Crystal & Symmetry & System & Functional & Remark & Result \\
\hline
Ca2MnBr6 & - & Te substituting for Br (next to 2 Ca and 1 Mn) in a sheet, 1 in 18 & DFT-LDA & - & net spin magnetisation per cell 14 μ_B; largest atomic spin magnetic moment 4.793 μ_B \\
CaMg6ZnO8 & P4/mmm & neutral Mg vacancy (site 1 of 3), 32-atom cell & r2SCAN meta-GGA & doubtful: the moment doesn't fit the electron count, so bands are partly filled on this k-mesh & net spin magnetisation per cell 1.778 μ_B; largest atomic spin magnetic moment 0.230 μ_B \\
fcc Co & - & substitutional Pb (Pb_Co), 1 in 27 & BLYP & doubtful & net spin magnetisation per cell 39.89 μ_B \\
γ-Ni2SiO4 & - & W substituting for Ni (W_Ni), 25% W & r2SCAN+rVV10 & - & net spin magnetisation per cell 8 μ_B \\
BiNaF6 & R-3, no. 148 & neutral F self-interstitial (F_i), 32-atom cell & DFT-LDA & - & net spin magnetisation per cell 1 μ_B; largest atomic spin magnetic moment 0.521 μ_B \\
ordered Mg0.4Cd0.4Hg0.2S & P1, no. 1 & Cu substituting for Mg (Cu_Mg) (site 2 of 2), 1 in 6 & rMS-RPBEl & - & net spin magnetisation per cell 0.998 μ_B; largest atomic spin magnetic moment 0.408 μ_B \\
Ag3SbF12 & P-1, no. 2 & neutral F vacancy (V_F) (site 2 of 6), 32-atom cell & DFT (PBEsol) & doubtful & net spin magnetisation per cell 0.456 μ_B; largest atomic spin magnetic moment 0.111 μ_B \\
AlBrI2 & Cm & neutral Al vacancy, 36-atom cell & r2SCAN+D4 & doubtful & net spin magnetisation per cell 0.328 μ_B; largest atomic spin magnetic moment 0.041 μ_B \\